Calculated properties

At the r²SCAN+rVV10 level, the band of the symmetric C-H stretch of CH2 bonded to C and O (3 modes per cell) at the reacting site after the step O-H* + Hf(OEt)4 → O-Hf(OEt)3* + EtOH on α-cristobalite SiO2(101) with 4.9 single silanols per nm² (1.6 nm² cell) (remark: such values missed their lab check in r2SCAN+rVV10; the product may have lower forms) shows an intensity-weighted band center in the harmonic approximation of 2982 cm^-1, a band position with Morse anharmonic correction of 2847 cm^-1 and a harmonic frequency ω of the deuterated analog (D for H) of 2166 cm^-1.
At the r²SCAN+rVV10 level, the band of the symmetric N-H stretch of weakly hydrogen-bonded NH2 bonded to Si (5 modes per cell) at the reacting site after the step N-H* + MoF6 → N-MoF5* + HF on β-Si3N4(0001) surface terminated with 6.0 NH2 and 6.0 NH per nm² (slab model with a cell area of 1.5 nm²) (remark: such values missed their lab check in r2SCAN+rVV10; other bonds also changed, which the equation doesn't show; the product may have lower forms) shows an intensity-weighted band center in the harmonic approximation of 3516 cm^-1 and a harmonic frequency ω of the deuterated analog (D for H) of 2543 cm^-1.
At the RPBE at r²SCAN's lattice level, F on O's site next to Si on Ge's site in rutile GeO2 in P42/mnm (charge +1, C2v symmetry, local vibrational mode: the 2nd highest of 2, in a phonon gap) (remark: its lab check passed, but had no case like this; may lie within the host's longitudinal optical band) shows a vibrational frequency in the harmonic approximation of 479 cm^-1.
At the PBEsol level, the band of the Ga-O stretch of OH bonded to Ga (one mode per cell) at the reacting site before the step O-H* + O-SiH2(NHtBu)* → (O)2SiH2* + tBuNH2 (earlier: SiH2(NHtBu)2 binds at O-H and loses NHtBu as tBuNH2) on InGaZnO4 (amorphous, surface OH: 6.9 nm⁻²) (slab model with a cell area of 1.2 nm²) (remark: such values missed their lab check in r2SCAN+rVV10; one small patch, and a learned potential made the glass) shows a vibrational frequency in the harmonic approximation of 593 cm^-1.
At the r²SCAN+rVV10 level, the band of the wag of CH2 bonded to two C (mixed with the bend of CH bonded to two C and Ru; C-C stretch of CH bonded to two C and Ru; one mode per cell) at the reacting site after the step O-H* + Ru(EtCp)(dmpd) → O-Ru(EtCp)* + Hdmpd (dmpd = 2,4-dimethylpentadienyl) on hydroxylated monoclinic HfO2(-111) with terminal and bridging OH densities of 2.3 and 2.3 nm⁻² respectively (slab model with a cell area of 1.3 nm²) (remark: such values missed their lab check in r2SCAN+rVV10; the product may have lower forms) shows a vibrational frequency in the harmonic approximation of 1337 cm^-1.
According to r²SCAN, Si on Ga's site next to a vacancy of Ga in wurtzite GaN in P63mc (charge -1, C1 symmetry, local vibrational mode: the highest of 6 found about its light atoms, mainly a stretch of N-Si) (remark: the defect has a further local mode, which wasn't calculated) has a vibrational frequency in the harmonic approximation of 935 cm^-1, a harmonic frequency with the defect's ²⁸Si replaced by ³⁰Si of 928 cm^-1 and a harmonic LVM frequency for ¹⁵N instead of ¹⁴N at one nitrogen located 1.69 Å from the defect silicon of 912 cm^-1.
According to RPBE at r²SCAN's lattice, the tellurium–hydrogen complex (Te_As–H_i) in zincblende GaAs (charge 0, C3v symmetry, local vibrational mode: the highest of 2, mainly a stretch of Ga-H) has a harmonic wavenumber for a supercell of 64 lattice sites with single-k-point sampling of 1599 cm^-1.
According to r²SCAN+rVV10, the band of the torsion of CH3 bonded to N (the lower in wavenumber of 2 such; 2 modes per cell) at the reacting site after the step Ta(NMe2)5 → Ta(NMe2)4* + NMe2* on Ru(0001) with no preadsorbed species (slab model with a cell area of 1.0 nm²) (remark: such values missed their lab check in r2SCAN+rVV10; the product may have lower forms) has an intensity-weighted band center in the harmonic approximation of 325 cm^-1 and a harmonic frequency ω of the deuterated analog (D for H) of 283 cm^-1.
According to PBEsol, the band of the Ge-H stretch of GeH bonded to three Ge (2 modes per cell) beside the reacting site before the step B2H6(g) → BH3* + BH3(g) (at two bonded surface atoms (bare Ge and bare Ge)) on otherwise H-passivated (110) surface of Ge (slab model with a cell area of 1.4 nm²) has an intensity-weighted band center in the harmonic approximation of 1969 cm^-1.
According to PBEsol at r²SCAN's lattice, C on O's site next to F on O's site in bixbyite In2O3 in Ia-3 (charge +1, C1 symmetry, local vibrational mode: the 2nd highest of 3) (remark: its lab check passed, but had no case like this; may lie within the host's longitudinal optical band) has a vibrational frequency in the harmonic approximation of 656 cm^-1.
According to RPBE at r²SCAN's lattice, the carbon–fluorine complex (C_Si–F_C) in 4H-SiC in #186 (4H polytype, charge +2, Cs symmetry, local vibrational mode: the 3rd highest of 3, mostly of atoms other than the defect's C and F, in a phonon gap) (remark: its lab check passed, but had no case like this) has a vibrational frequency in the harmonic approximation of 683 cm^-1.
At the r²SCAN+rVV10 level, the band of the rock of CH3 bonded to Si (2 modes per cell) at the reacting site after the step SiH3CH3(g) → SiH3* + CH3* (at the two atoms of one dimer (bare Si and bare Si)) on Si(001)-(2×1) slab with the remaining surface sites passivated by hydrogen (slab model with a cell area of 2.4 nm²) (remark: the product may have lower forms) shows an intensity-weighted band center in the harmonic approximation of 781 cm^-1 and a harmonic frequency ω of the deuterated analog (D for H) of 604 cm^-1.
According to PBEsol, the band of the Al-O stretch of OH bonded to two Al and Zn (one mode per cell) at the reacting site after the step O-SiMe3* + ZnEt2 → O-ZnEt* + SiMe3Et (earlier: SiMe3(NMe2) binds at O-H and loses NMe2 as HNMe2) on surface-hydroxylated α-Al2O3(0001) with bridge-bonded OH at an areal density of 15.3 nm⁻² (slab model with a cell area of 1.4 nm²) (remark: such values missed their lab check in r2SCAN+rVV10; another conformer than in r2SCAN+rVV10; the product may have lower forms; less sure, as it couples to atoms that were held) has a vibrational frequency in the harmonic approximation of 644 cm^-1.
According to HSE06, the oxygen–oxygen complex (O_S–O_S) in molybdenite (MoS2) in #194 (2H polytype, at the measured lattice, charge 0, D3h symmetry, local vibrational mode: the 2nd highest of 4, shared by the defect's O and O) has a vibrational frequency in the harmonic approximation of 545 cm^-1.
According to r²SCAN+rVV10, a gain peak (mostly the antisymmetric deformation of CH3 bonded to Si; the lower in wavenumber of 2 such) in the infrared difference spectrum (after less before, reacting groups only, field normal to the surface, 20 cm-1 line width) of the step SiMe3(NMe2) → SiMe3* + NMe2* on β-Ga2O3(010) with no adsorbed species (slab model with a cell area of 1.4 nm²) (remark: such values missed their lab check in r2SCAN+rVV10; the product may have lower forms) has a vibrational frequency in the harmonic approximation of 1442 cm^-1.
At the RPBE at r²SCAN's lattice level, the phosphorus–titanium complex (P_Si–Ti_Hf) in zircon-type HfSiO4 (charge 0, C2v symmetry, local vibrational mode: the 2nd highest of 2) (remark: its lab check passed, but had no case like this; may lie within the host's longitudinal optical band) shows a vibrational frequency in the harmonic approximation of 1121 cm^-1.
At the HSE06 at r²SCAN's lattice level, the beryllium–phosphorus complex (Be_In–P_In) in cubic InP in #216 (charge -1, Cs symmetry, local vibrational mode: the 2nd highest of 13 found about its light atoms) (remark: further local modes may be missing; the cell may be too small) shows a harmonic wavenumber for a supercell of 64 lattice sites with single-k-point sampling of 479 cm^-1.
According to r²SCAN+rVV10, the band of the bend of OH bonded to two Zr (mixed with the rock of CH3 bonded to Si; the lower in wavenumber of 2 such; 3 modes per cell) at the reacting site after the step O-H* + SiMe3(NMe2) → O-SiMe3* + HNMe2 on hydroxylated monoclinic ZrO2(001), with 7.5 bridging OH per nm² (1.1 nm² cell) (remark: such values missed their lab check in r2SCAN+rVV10; the product may have lower forms; less sure, as it couples to atoms that were held) has an intensity-weighted band center in the harmonic approximation of 634 cm^-1 and a harmonic frequency ω of the deuterated analog (D for H) of 502 cm^-1.
At the r²SCAN+rVV10 level, the band of the skeletal bend at Si bonded to three F and Ir (mixed with the Ir-Si stretch of Si bonded to three F and Ir; the higher in wavenumber of 2 such; one mode per cell) at the reacting site before the step F* + SiF3* → SiF4 (earlier: SiF4 dissociates at its bond to F) on Ir(111) with no preadsorbed species (slab model with a cell area of 1.0 nm²) (remark: such values missed their lab check in r2SCAN+rVV10) shows a vibrational frequency in the harmonic approximation of 454 cm^-1.
According to RPBE at r²SCAN's lattice, the titanium–hydrogen complex (Ti_Al–H_i) in wurtzite AlN in #186 (charge -1, Cs symmetry, local vibrational mode: the 2nd highest of 3) has a vibrational frequency in the harmonic approximation of 1513 cm^-1.
According to rev-vdW-DF2, the band of the umbrella of CH3 bonded to N (2 modes per cell) at the reacting site before the step NMe2* → NMe* + CH3* (earlier: NMe2 is adsorbed alone) on Mo(110) with no preadsorbed species (slab model with a cell area of 1.1 nm²) (remark: such values missed their lab check in r2SCAN+rVV10) has an intensity-weighted band center in the harmonic approximation of 1404 cm^-1.
According to PBEsol at r²SCAN's lattice, the silicon–tin complex (Si_Zn–Sn_Zn) in wurtzite ZnO (charge +2, Cs symmetry, local vibrational mode: the 2nd highest of 6) (remark: its lab check passed, but had no case like this) has a vibrational frequency in the harmonic approximation of 825 cm^-1.
According to PBEsol at r²SCAN's lattice, the beryllium–vacancy complex (Be_Ga–V_Sb) in cubic GaSb (charge 0, Cs symmetry, local vibrational mode: the 3rd highest of 3) has a harmonic wavenumber for a supercell of 64 lattice sites with single-k-point sampling of 248 cm^-1.
At the r²SCAN level, the boron–fluorine complex (B_Mg–F_O) in B1 MgO (charge 0, Cs symmetry, local vibrational mode: the highest of 2) (remark: its lab check passed, but had no case like this) shows a vibrational frequency in the harmonic approximation of 968 cm^-1 and an ω_harm (defect B: ¹¹B → ¹⁰B) of 1001 cm^-1.